Computed values

crystal & system & method & remark & result \\
\hline
amorphous HfO2 surface bearing 6.7 OH groups per nm² & reaction O-H* + WCl5 → O-WCl4* + HCl, lateral cell area 1.19 nm², under 10 Pa of gas & transition-state theory on optB88-vdW//r2SCAN+rVV10 & r2SCAN+rVV10 missed its lab check on sticking probabilities; a higher saddle may lie on the way; one patch of a glass that a learned potential made; other bonds change too; the saddle may be that of another motion; with estimated vibrations & log10 of the reverse rate constant in s⁻¹ at 250 °C 12.5; log10 of the reaction probability at 250 °C 0.0 \\
pristine Cu(111) & Cl atom (in Cl5Si2; bonded to Si; Cl-Si 2.12 Å; one of 3 alike) of reacted Si2Cl6 (split into Cl5Si2 (on Cu) and Cl (on Cu)), 1.14 nm⁻² coverage & PBEsol ΔSCF on r2SCAN+rVV10 geometries & its lab check passed, but had no case like this; other products may be lower & binding energy of the Cl 2p3/2 photoemission line (zero at the Fermi level, calibrated using one measured line) 198.89 eV \\
AlN(10-10) surface with every topmost Al capped by one NH2 and every topmost N by one H & Al atom (in C3H9AlNO; bonded to O and N, and to 2 N of the surface) of the adsorbed product of the step N-AlMe(OiPr)* + NH3 → N-Al(NH2)(OiPr)* + CH4 (earlier: AlMe2(OiPr) monomer binds at N-H and loses Me as CH4), 1.08 nm⁻² coverage & r2SCAN+rVV10 & the product may have lower forms & interatomic distance between bonded Al and O atoms 1.76 Å; interatomic distance between bonded Al and N atoms 1.82 Å; shortest Al(adsorbate)–N(surface) bond length 1.90 Å; longest adsorbate–surface Al–N bond 1.93 Å; height h above the top non-H atom of the adsorbate-free slab 0.1 Å \\
bare Ru(0001) & ordered monolayer of the carboxylic acid C7H6O2 (R-COOH → RCOO* + ½ H2, R = phenyl) & optB88-vdW on rev-vdW-DF2 geometries & this kind of calculation missed its lab check & coverage Γ of lowest E per molecule (tested at 3.17, 3.97 and 4.54) 3.97 molecules/nm² \\